At the DFT-r2SCAN level, trigonal Hg3Zn3Se4Te2 (space group P3m1, trigonal) shows an enthalpy of formation of -0.44 eV per atom.
According to MACE-MPA-0 (machine-learned potential), hexagonal Al2CuAgO4 (space group P-6m2, hexagonal) has an enthalpy of formation of -2.15 eV per atom.
According to PET-OMAD-S (machine-learned potential), triclinic SrCaSnGeSe4 (space group P1, triclinic) has an enthalpy of formation of -1.13 eV per atom.
According to DFT-r2SCAN, tetragonal CoPd4 (space group I4/m, tetragonal) (spin-polarized, FM) (remark: doubtful: it includes the strain energy of another functional's geometry) has an enthalpy of formation of 0.00 eV per atom.
According to DFT (LDA), tetragonal SnPbSeTe (space group P4/nmm, tetragonal) (remark: doubtful: it includes the strain energy of another functional's geometry) has an enthalpy of formation of -0.43 eV per atom.
At the r2SCAN+D3(BJ) level, orthorhombic AuS2I (space group C222_1, orthorhombic) shows an enthalpy of formation of -0.15 eV per atom.
At the DFT-r2SCAN level, tetragonal MgHf4Co5 (space group P4/mmm, tetragonal) shows an enthalpy of formation of -0.22 eV per atom.
According to PET-OMat-S (machine-learned potential), Ru6Zn5P (space group Immm) has an enthalpy of formation of -0.03 eV per atom.
At the DFT-r2SCAN level, tetragonal Ti8Sn (space group I4/mmm, tetragonal) shows an enthalpy of formation of -0.13 eV per atom.
At the DFT-HSE06 level, monoclinic Co7Ga3 (space group C2/m, monoclinic) (remark: doubtful) shows an enthalpy of formation of -0.27 eV per atom.
At the DFT-PBEsol level, hexagonal TiFeGe (space group P6_3/mmc, hexagonal) shows an enthalpy of formation of -0.51 eV per atom.
According to DFT-r2SCAN, Li8Si (space group I4/mmm) has an enthalpy of formation of -0.10 eV per atom.
At the DFT-HSE06 level, tetragonal Zr3ScPt4Pd8 (space group I4/mmm, tetragonal) shows an enthalpy of formation of -1.12 eV per atom.
According to DFT-HSE06, rhombohedral Sn3ZnTe4 (space group R-3m, rhombohedral) has an enthalpy of formation of -0.26 eV per atom.
According to MS1, Mg4LaGa3 (space group P4/mmm) has an enthalpy of formation of -0.34 eV per atom.
At the DFT-r2SCAN level, Mg3La4Ge (space group P4/mmm) shows an enthalpy of formation of -0.32 eV per atom.
According to PET-OMat-S (machine-learned potential), cubic SnSi2 (space group Fm-3m, cubic) has an enthalpy of formation of 0.74 eV per atom.
At the DFT (LDA) level, rhombohedral Sr2AsF (space group R-3m, rhombohedral) (remark: doubtful: it includes the strain energy of another functional's geometry) shows an enthalpy of formation of -2.07 eV per atom.
According to DFT-r2SCAN, Sr3Y2Cu2O5Se2 (space group I4/mmm) has an enthalpy of formation of -2.56 eV per atom.
At the DFT-PBEsol level, trigonal VSiC2 (space group P3m1, trigonal) shows an enthalpy of formation of 0.04 eV per atom.
According to SG4, tetragonal Pb2Cd3SeTe4 (space group I4mm, tetragonal) (remark: doubtful: it includes the strain energy of another functional's geometry) has an enthalpy of formation of -0.27 eV per atom.
According to PET-MAD-S 1.6 (machine-learned potential), tetragonal La5AgSe8 (space group I-4, tetragonal) has an enthalpy of formation of -2.10 eV per atom.
At the DFT (LDA) level, trigonal Sn2Cd6S7Se (space group P3m1, trigonal) (remark: doubtful: it includes the strain energy of another functional's geometry) shows an enthalpy of formation of -0.50 eV per atom.
At the DFT-r2SCAN level, tetragonal Sc2NiIn8 (space group P4/mmm, tetragonal) shows an enthalpy of formation of -0.35 eV per atom.
According to DFT-HSE06, tetragonal WRhPtPd (space group P4mm, tetragonal) has an enthalpy of formation of -0.23 eV per atom.
At the optPBE-vdW level, Ni2Co3In3 (space group P-62m) (remark: doubtful: it includes the strain energy of another functional's geometry) shows an enthalpy of formation of 0.18 eV per atom.
At the PET-OMat-S (machine-learned potential) level, tetragonal Co5PtCu (space group I4mm, tetragonal) shows an enthalpy of formation of 0.05 eV per atom.
At the MS-B86bl level, tetragonal Pd7In (space group I4/mmm, tetragonal) (remark: doubtful: it includes the strain energy of another functional's geometry) shows an enthalpy of formation of -0.23 eV per atom.
At the PET-OMAD-S (machine-learned potential) level, orthorhombic Ta2W3Pb (space group Cmmm, orthorhombic) shows an enthalpy of formation of 0.44 eV per atom.
At the DFT-r2SCAN level, tetragonal Nb5Mn4Cu (space group P4/mmm, tetragonal) shows an enthalpy of formation of 0.05 eV per atom.
According to MACE-MPA-0 (machine-learned potential), monoclinic VMoB3 (space group C2/m, monoclinic) has an enthalpy of formation of -0.60 eV per atom.
At the DFT (LDA) level, monoclinic HfZr2STe5 (space group Cm, monoclinic) (remark: doubtful: it includes the strain energy of another functional's geometry) shows an enthalpy of formation of -0.98 eV per atom.